DFT results

PBEsol run on V3Mn2Al2 [R-3m] finished: lattice parameter along the a axis = 4.148 angstrom, lattice parameter c = 17.59 angstrom, density = 6.020 g/cm^3, average nearest-neighbor distance ⟨dNN⟩ = 2.379 angstrom, minimum atomic pair distance r_min = 2.306 angstrom
r²SCAN run on ordered Hf0.375Zr0.625N [R-3m], Cl_N center (next to 3 Hf and 3 Zr), 1 in 16 finished: lattice parameter along the a axis = 6.509 angstrom, lattice parameter c = 16.06 angstrom, average distance from the dopant site to its 6 nearest neighbors = 2.550 angstrom, change in average atomic volume = 3.245 %
r²SCAN run on La3BiO [R-3m], C_O center, 1 in 7 finished: lattice parameter along the a axis = 7.209 angstrom, lattice parameter c = 8.799 angstrom, average distance from the dopant site to its 6 nearest neighbors = 2.550 angstrom, change in average atomic volume = 1.214 %
r²SCAN run on Mg4MnPd5 [P4/mmm] (remark: not the ground state) finished: lattice parameter along the a axis = 3.040 angstrom, lattice parameter c = 16.82 angstrom, density = 7.305 g/cm^3, average nearest-neighbor distance ⟨dNN⟩ = 2.723 angstrom, minimum atomic pair distance r_min = 2.691 angstrom
r²SCAN run on SrV2O5 [P21/m], Y substituting for Sr, 1 in 4 finished: lattice parameter along the a axis = 4.993 angstrom, lattice parameter b = 3.662 angstrom, lattice parameter c = 11.29 angstrom, average distance from the dopant site to its 8 nearest neighbors = 2.401 angstrom, change in average atomic volume = -2.934 %
r²SCAN run on WPd12 [Im-3], Zn_Pd center, 1 in 24 finished: lattice parameter along the a axis = 7.379 angstrom, average distance from the dopant site to its 11 nearest neighbors = 2.744 angstrom, change in average atomic volume = -0.222 %
r²SCAN run on Sc3Si [Pnma] finished: lattice parameter along the a axis = 7.203 angstrom, lattice parameter b = 8.483 angstrom, lattice parameter c = 5.729 angstrom
PBEsol run on CoNiGe, thin (10-10)-oriented layer, about 11 Å thick (on the ordered crystal's own axes) (remark: doubtful) finished: lattice parameter along the a axis = 2.726 angstrom, lattice parameter b = 6.579 angstrom, average nearest-neighbor distance ⟨dNN⟩ = 2.373 angstrom, vertical height h between the lowest and highest atoms = 9.750 angstrom
r²SCAN run on Zn2SSe [Pm], F substituting for S (site 3 of 3), 1 in 6 finished: lattice parameter along the a axis = 6.732 angstrom, lattice parameter b = 3.908 angstrom, lattice parameter c = 9.524 angstrom, average distance from the dopant site to its 4 nearest neighbors = 2.272 angstrom, change in average atomic volume = -1.010 %
r²SCAN run on FeGe2 (iron digermanide) [I4/mcm], Li_Ge center, 1 in 16 finished: lattice parameter along the a axis = 5.946 angstrom, lattice parameter c = 4.884 angstrom, average distance from the dopant site to its 15 nearest neighbors = 2.887 angstrom, change in average atomic volume = 0.167 %
HSE06 run on SrLa2ZrO6 [R3] finished: lattice parameter along the a axis = 6.010 angstrom, lattice parameter c = 15.33 angstrom
r²SCAN run on Sc10Ge4N3 [I4/mmm], S_N center (site 1 of 2), 1 in 6 finished: lattice parameter along the a axis = 4.379 angstrom, lattice parameter c = 31.75 angstrom, average distance from the dopant site to its 6 nearest neighbors = 2.328 angstrom, change in average atomic volume = 4.000 %
r²SCAN run on MgIrZn2 [I-4m2] finished: lattice parameter along the a axis = 3.768 angstrom, lattice parameter c = 8.133 angstrom
r²SCAN run on Ag4Zn2Al [Cmmm], Si substituting for Al, 1 in 4 finished: lattice parameter along the a axis = 6.972 angstrom, lattice parameter b = 8.166 angstrom, lattice parameter c = 4.157 angstrom, average distance from the dopant site to its 12 nearest neighbors = 2.793 angstrom, change in average atomic volume = -0.300 %
r²SCAN run on ThTa2O7 [P-1] finished: lattice parameter along the a axis = 3.887 angstrom, lattice parameter b = 7.983 angstrom, lattice parameter c = 8.356 angstrom
r²SCAN run on SrAg3Al2 [Cmcm] finished: lattice parameter along the a axis = 10.63 angstrom, lattice parameter b = 8.840 angstrom, lattice parameter c = 5.473 angstrom